compound  space group  system  method  remark  result
MgNbPt2  P4/mmm  neutral H interstitial, 32-atom cell  LDA  -  electronic density of states near the Fermi level (within about 0.4 eV) 0.426 states/eV per atom
PtNiCuAl3  P3m1, no. 156  Cd replacing Cu (Cd_Cu), 1-in-6 replacement  r²SCAN+SOC  -  electronic density of states near the Fermi level (within about 0.4 eV) 0.259 states/eV per atom
La3Pt2Cu4  -  (001)-cut slab, t_film ≈ 8 Å, surface ∥ parent {10-11}_hex, Ag replacing the outermost Cu  r²SCAN  -  workfunction 3.4 eV
Sn2Si7C  R3m, no. 160  (11-20)-oriented surface, 3.8 Å slab  LDA  -  surface energy γ 1.1 J/m²
MgTi4Rh5  P4/mmm  (110) surface, 6.6 Å film  optB88-vdW  doubtful: it includes the strain energy of another functional's geometry  surface energy γ 1.8 J/m²
Zr4Pd3PtSnGeSi2  Cm, no. 8  -  HSE06  -  average volume per atom 19 Å^3/atom
CrPt6In  P4/mmm, no. 123  -  HSEsol  -  electronic density of states near the Fermi level (within about 0.4 eV) 0.564 states/eV per atom; spin polarization ratio near the Fermi energy 40.50 %; largest on-site spin moment 3.192 μB
Mg3Ni2Ga  Fd-3m, no. 227  neutral interstitial C (C_i), 24-atom supercell  PBEsol  -  electronic density of states near the Fermi level (within about 0.4 eV) 0.435 states/eV per atom